1. wurtzite aluminium nitride in No. 186, point defect P_Al, defect charge -2, P in a relaxed off-site position, scattering by free carriers excluded, 1e20 defects per cm³: HSE06 (partly with r2SCAN force constants) + T-matrix and Boltzmann transport (remark: the same calculation in r2SCAN missed its lab check on dopants that give free carriers) average defect scattering rate of 2 THz phonons from mass contrast alone 0.0026 ns⁻¹, average defect scattering rate of 3 THz phonons from mass contrast alone 0.014 ns⁻¹, average defect scattering rate of 4 THz phonons from mass contrast alone 0.049 ns⁻¹, average defect scattering rate of 6 THz phonons from mass contrast alone 0.38 ns⁻¹, average defect scattering rate of 8 THz phonons from mass contrast alone 2.4 ns⁻¹, average defect scattering rate of 12 THz phonons from mass contrast alone 2.9 ns⁻¹
2. α-aluminum(III) oxide, point defect As_Al, uncharged defects, concentration 1×10^20 cm^-3: r2SCAN + T-matrix and Boltzmann transport (remark: this method missed its lab check) average defect scattering rate of 2 THz phonons from mass contrast alone 0.26 ns⁻¹, average defect scattering rate of 3 THz phonons from mass contrast alone 1.8 ns⁻¹, average defect scattering rate of 4 THz phonons from mass contrast alone 9.2 ns⁻¹, average defect scattering rate of 6 THz phonons from mass contrast alone 160 ns⁻¹, average defect scattering rate of 8 THz phonons from mass contrast alone 88 ns⁻¹, average defect scattering rate of 12 THz phonons from mass contrast alone 40 ns⁻¹
3. ZnInGaO₄ (IGZO) in No. 160, point defect Li_In, ordered structure, -2 charge state, defect concentration 1×10²⁰ cm⁻³, electron-phonon scattering neglected: r2SCAN + T-matrix and Boltzmann transport (remark: this method missed its lab check on dopants that give free carriers; the real, disordered material conducts heat much less well; rough, as an atom is too loosely held to be harmonic) average defect scattering rate of 0.5 THz phonons from mass contrast alone 0.013 ns⁻¹, average defect scattering rate of 1 THz phonons from mass contrast alone 0.19 ns⁻¹, average defect scattering rate of 1.5 THz phonons from mass contrast alone 0.91 ns⁻¹, average defect scattering rate of 2 THz phonons from mass contrast alone 1.9 ns⁻¹, average defect scattering rate of 3 THz phonons from mass contrast alone 13 ns⁻¹, average defect scattering rate of 4 THz phonons from mass contrast alone 32 ns⁻¹
4. 4H-carborundum in No. 186, point defect Li_C, 4H phase, k site of the C sublattice, net charge +3, off-center relaxation of Li to a vacancy–interstitial-type geometry, N_def = 1 x 10^20 cm^-3, no phonon scattering by free electrons or holes: PBEsol (partly with r2SCAN force constants) + T-matrix and Boltzmann transport (remark: the same calculation in r2SCAN missed its lab check on dopants that give free carriers; from a small supercell, whose images affect the defect strongly) average defect scattering rate of 2 THz phonons from mass contrast alone 0.0026 ns⁻¹, average defect scattering rate of 3 THz phonons from mass contrast alone 0.013 ns⁻¹, average defect scattering rate of 4 THz phonons from mass contrast alone 0.042 ns⁻¹, average defect scattering rate of 6 THz phonons from mass contrast alone 0.23 ns⁻¹, average defect scattering rate of 8 THz phonons from mass contrast alone 0.92 ns⁻¹, average defect scattering rate of 12 THz phonons from mass contrast alone 1.3 ns⁻¹
5. zinc-blende InAs in F-43m, Er on In's site, neutral, 1e20 defects/cm³: PBEsol (partly with r2SCAN force constants) + T-matrix and Boltzmann transport (remark: the same calculation in r2SCAN missed its lab check; the host's gap nearly or wholly closes in this functional) average defect scattering rate of 0.5 THz phonons from mass contrast alone 0.018 ns⁻¹, average defect scattering rate of 1 THz phonons from mass contrast alone 0.93 ns⁻¹, average defect scattering rate of 1.5 THz phonons from mass contrast alone 9.4 ns⁻¹, average defect scattering rate of 2 THz phonons from mass contrast alone 5.6 ns⁻¹
6. alpha-gallium mononitride, point defect Ba_Ga, charge -1, defect conc. 1E20 cm-3, w/o free-carrier scattering: HSE06 (partly with r2SCAN force constants) + T-matrix and Boltzmann transport (remark: the same calculation in r2SCAN missed its lab check on dopants that give free carriers; from a small supercell, whose images affect the defect strongly) average defect scattering rate of 1 THz phonons from mass contrast alone 0.044 ns⁻¹, average defect scattering rate of 1.5 THz phonons from mass contrast alone 0.26 ns⁻¹, average defect scattering rate of 2 THz phonons from mass contrast alone 0.99 ns⁻¹, average defect scattering rate of 3 THz phonons from mass contrast alone 11 ns⁻¹, average defect scattering rate of 4 THz phonons from mass contrast alone 72 ns⁻¹, average defect scattering rate of 6 THz phonons from mass contrast alone 27 ns⁻¹
7. C (carbon) in No. 227, point defect Au_C, neutral charge state, spin moment 3 μ_B, defect density 1×10²⁰ cm⁻³: r2SCAN + T-matrix and Boltzmann transport (remark: this method missed its lab check; leaves out scattering by the defect's spin or reorientation) average defect scattering rate of 4 THz phonons from mass contrast alone 34 ns⁻¹, average defect scattering rate of 6 THz phonons from mass contrast alone 1600 ns⁻¹, average defect scattering rate of 8 THz phonons from mass contrast alone 210 ns⁻¹, average defect scattering rate of 12 THz phonons from mass contrast alone 72 ns⁻¹, average defect scattering rate of 16 THz phonons from mass contrast alone 53 ns⁻¹, average defect scattering rate of 24 THz phonons from mass contrast alone 76 ns⁻¹
8. B3 aluminium arsenide, point defect Sn_Al, charge +1, defect conc. 1E20 cm-3, w/o free-carrier scattering: r2SCAN + T-matrix and Boltzmann transport (remark: this method missed its lab check on dopants that give free carriers) average defect scattering rate of 0.5 THz phonons from mass contrast alone 0.025 ns⁻¹, average defect scattering rate of 1 THz phonons from mass contrast alone 0.53 ns⁻¹, average defect scattering rate of 1.5 THz phonons from mass contrast alone 5.0 ns⁻¹, average defect scattering rate of 2 THz phonons from mass contrast alone 50 ns⁻¹, average defect scattering rate of 3 THz phonons from mass contrast alone 45 ns⁻¹, average defect scattering rate of 4 THz phonons from mass contrast alone 30 ns⁻¹
9. β-gallium sesquioxide, point defect S_O, O site (CN = 3, two octahedral Ga neighbors), charge state 0, defect density 1e20 cm^-3: HSE06 (partly with r2SCAN force constants) + T-matrix and Boltzmann transport (remark: the same calculation in r2SCAN missed its lab check; the longest shear waves are probably too slow) average defect scattering rate of 1 THz phonons from mass contrast alone 0.0040 ns⁻¹
10. diamond cubic elemental silicon in No. 227, point defect N_Si, defect charge -1, N in a relaxed off-site position, scattering by free carriers excluded, 1e20 defects per cm³: r2SCAN + T-matrix and Boltzmann transport (remark: this method missed its lab check on dopants that give free carriers) average defect scattering rate of 1 THz phonons from mass contrast alone 0.0065 ns⁻¹, average defect scattering rate of 1.5 THz phonons from mass contrast alone 0.034 ns⁻¹, average defect scattering rate of 2 THz phonons from mass contrast alone 0.11 ns⁻¹, average defect scattering rate of 3 THz phonons from mass contrast alone 0.75 ns⁻¹, average defect scattering rate of 4 THz phonons from mass contrast alone 4.6 ns⁻¹, average defect scattering rate of 6 THz phonons from mass contrast alone 17 ns⁻¹
11. zincblende gallium monophosphide, point defect As_Ga, uncharged defects, concentration 1×10^20 cm^-3: HSE06 (partly with r2SCAN force constants) + T-matrix and Boltzmann transport (remark: the same calculation in r2SCAN missed its lab check; from a small supercell, whose images affect the defect strongly; the force constants are rough) average defect scattering rate of 0.5 THz phonons from mass contrast alone 5e-05 ns⁻¹, average defect scattering rate of 1 THz phonons from mass contrast alone 0.00091 ns⁻¹, average defect scattering rate of 1.5 THz phonons from mass contrast alone 0.0059 ns⁻¹, average defect scattering rate of 2 THz phonons from mass contrast alone 0.029 ns⁻¹, average defect scattering rate of 3 THz phonons from mass contrast alone 0.52 ns⁻¹
12. ZB gallium monoarsenide, point defect Hf_Ga, charge +1, defect conc. 1E20 cm-3, w/o free-carrier scattering: PBEsol (partly with r2SCAN force constants) + T-matrix and Boltzmann transport (remark: the same calculation in r2SCAN missed its lab check on dopants that give free carriers; from a small supercell, whose images affect the defect strongly) average defect scattering rate of 0.5 THz phonons from mass contrast alone 0.037 ns⁻¹, average defect scattering rate of 1 THz phonons from mass contrast alone 1.1 ns⁻¹, average defect scattering rate of 1.5 THz phonons from mass contrast alone 32 ns⁻¹, average defect scattering rate of 2 THz phonons from mass contrast alone 39 ns⁻¹, average defect scattering rate of 3 THz phonons from mass contrast alone 20 ns⁻¹, average defect scattering rate of 4 THz phonons from mass contrast alone 11 ns⁻¹